{"compound": "C11b-MoSi2 (323) twin", "method": "r2SCAN", "remark": "not checked against measurements", "excess energy of the grain boundary per unit area [J/m2]": 1.645, "area-normalized excess volume [Å]": 0.18}
{"compound": "NF3 on Cl-terminated Si0.5Ge0.5(100)-(2×1), with one Cl per dimer atom", "system": "associative (non-dissociative) adsorption at 0.82 nm⁻²", "method": "RPBE-D3//r2SCAN+rVV10", "remark": "not checked against measurements; one random arrangement of the alloy; at best metastable, as a reacted form is lower in r2SCAN+rVV10", "adsorption energy, defined as E(adsorbate/surface) − E(surface) − E(free adsorbate) [eV]": -0.08}
{"compound": "GaP", "system": "interstitial Mg atom (Mg_i), [defect] = 1×10²⁰ cm⁻³, q = +2, ignoring scattering from mobile carriers", "method": "HSE06 (partly with r2SCAN force constants) + T-matrix and Boltzmann transport", "remark": "the same calculation in r2SCAN missed its lab check on dopants that give free carriers; the defect's scattering is probably a little low", "κ_lat at 300 K with defect-induced IFC changes alone (defect mass set to zero) [W/(m·K)]": 68.4}
{"compound": "CH4(a) → CH3(a) + H(a) on the Si-terminated (110) face of Mo3Si", "method": "RPBE//rev-vdW-DF2", "remark": "the barrier may be too low, as DFT didn't follow the whole path", "activation barrier relative to the adsorbed reactant [eV]": 1.31, "transition-state energy relative to the gas-phase reactant [eV]": 1.39}
{"compound": "Σ59 (553)[1-10] symmetric tilt grain boundary in CsCl-type RhAl", "method": "r2SCAN", "remark": "not checked against measurements", "excess energy of the grain boundary per unit area [J/m2]": 1.611, "area-normalized excess volume [Å]": 0.46}
{"compound": "third transition state in the aqueous cleavage of the Si-C bond of Si(OH)F2-CH2SiH3 (a cluster model of SiC or SiCO) by HF2⁻", "system": "3 further explicit waters, etchant at 1 mol/L, associative path; at this point: Si-F forms", "method": "ωB97M-V/SMD//B3LYP-D4", "Wiberg index of the scissile Si–C bond to the leaving group": 0.78, "charge of the central Si in Knizia's intrinsic atomic orbital scheme [e]": 1.90, "IAO-derived partial atomic charge on the C being displaced [e]": -1.10, "Si-F Wiberg bond order (forming bond)": 0.12}
{"compound": "gas-phase reaction Si(NEt2)4 + H2O → Si(NEt2)3(OH) + HNEt2", "method": "transition-state theory on ωB97M-V//PBE0-D3(BJ)", "remark": "not checked against measurements; the barrier from the reactants' complex may be much higher", "base-10 logarithm of the per-molecule reaction rate in s⁻¹ at 200 °C and p(co-reactant) = 100 Pa": -11.4, "base-10 logarithm of the per-molecule reaction rate in s⁻¹ at 300 °C and p(co-reactant) = 100 Pa": -9.1, "base-10 logarithm of the per-molecule reaction rate in s⁻¹ at 400 °C and p(co-reactant) = 100 Pa": -7.5}
{"compound": "IrAl(001)/BaTiO3(001)/IrAl(001) capacitor (P4mm film, Ir-terminated electrodes) under short-circuit boundary conditions", "system": "abrupt interfaces, CsCl-type IrAl strained to match a single-domain, TiO2-terminated film of 17 cation planes, numbered from the film face carrying negative bound charge", "method": "r2SCAN+rVV10", "remark": "not checked against measurements; the electrode is strained by up to 6.2%", "mean cation Bader charge q_Bader in cation plane 13 [e]": 2.29, "mean cation Bader charge q_Bader in cation plane 14 [e]": 1.56, "mean cation Bader charge q_Bader in cation plane 15 [e]": 2.28, "mean cation Bader charge q_Bader in cation plane 16 [e]": 1.56, "mean cation Bader charge q_Bader in cation plane 17 [e]": 2.08}
{"compound": "a-InGaZnO4", "system": "Ga atom (bonded to 5 O; 3.99 Å from the defect) at an O vacancy holding two H (charge 0; as two H on metals; the missing O was bonded to 1 Ga and 3 Zn; nearest metals Zn at 1.7 Å, Zn at 1.9 Å, Zn at 2.5 Å, Ga at 3.1 Å and In at 3.4 Å)", "method": "r2SCAN", "remark": "such values missed their lab check; a learned potential made the glass", "⁷¹Ga quadrupole coupling C_Q (eQV_zz/h) [MHz]": 11.2, "asymmetry parameter η of the electric field gradient tensor": 0.80}
{"compound": "AlN(10-10), with one NH2 on each top Al and one H on each top N", "system": "band of the scissor of NH2 bonded to Al (2 modes per cell) at the reacting site after the step N-H* + Hf(NMe2)4 → N-Hf(NMe2)3* + HNMe2, 0.9 nm² cell", "method": "rev-vdW-DF2", "remark": "the product may have lower forms", "harmonic vibrational frequency (intensity-weighted average) [cm⁻¹]": 1528}
{"compound": "gaseous Ru(PhEt)(chd)", "system": "name: (1,3-cyclohexadiene)(ethylbenzene)ruthenium", "method": "ωB97M-V without VV10//ωB97X-D3(BJ)", "electric dipole moment [D]": 2.25}
{"compound": "β-Ga2O3", "space_group": "No. 12", "system": "substitutional Cu impurity at the Ga site (Cu_Ga), charge +1, spin 3/2, on the Ga site with 6 O at a mean 2.00 Å, about Cs symmetry, nucleus: Ga with 4 O at 1.81 to 1.93 Å, 3.48 Å from the atom with the most spin, mean of 2 alike", "method": "DD-PBE0 on HSE06 geometries", "⁶⁹Ga nuclear quadrupole coupling eQV_zz/h [MHz]": 36.5, "Voronoi spin population of the atom [electrons]": -0.005}